DFT results

At the harmonic transition-state theory on RPBE//rev-vdW-DF2 level, SiFI3(ads) → SiI3(ads) + F(ads) on Si-terminated CoSi2(111) (remark: a lower path, on which other bonds change too, may exist; only an estimate, as no saddle converged; further bonds break past the saddle) shows a log10 of the reverse rate constant in s⁻¹ at 300 °C, per site at unit coverages of -4.0 and a base-10 logarithm of the reactive sticking coefficient at 300 °C of -19.7.